Calculations on monoclinic In31RuTe16Se32 in Cm with r2SCAN+rVV10 yield a bulk modulus B0 of 18 GPa.

Calculations on tetragonal PrCr2Si2C in P4/mmm with r2SCAN+rVV10 (remark: 4f moments left out) yield a max. atomic moment of 1.47 μB, a magnetization of 0.00 T, a magnitude of the spin polarisation P at the Fermi energy of 0.00 % and a FM stabilisation energy against the most favourable competing order of -14 meV per magnetic atom.

With r²SCAN, we obtain for Ga at an interstitial site in cubic TaGe in P2_13 a binding energy (BE) of one additional Ga atom of -2.87 eV, a relaxation volume of one Ga interstitial of 16.5 Å^3 and a ΔM_tot of the cell on adding one Ga atom of 0.00 μB.

With r²SCAN, we obtain for orthorhombic Sc3GeS2 in Immm a total magnetic moment per atom of 0.0 Bohr magnetons per atom.